- Ni5GeGa (space group P4/mmm): DFT-HSE06 (remark: without LO-TO splitting) highest-frequency Γ mode without LO–TO splitting 295 cm⁻¹
- Rh2Cu3 (space group I4/mmm), pressure: 8 GPa: DFT-r2SCAN (remark: without LO-TO splitting) highest-frequency Γ mode without LO–TO splitting 269 cm⁻¹
- MgCrO4 (space group I41/amd): DFT-HSE06 theoretical VBM–CBM gap 3.2 eV
- Y3CuAl5 (space group P-62m): SCAN+rVV10 cell volume per atom 20 Å3/atom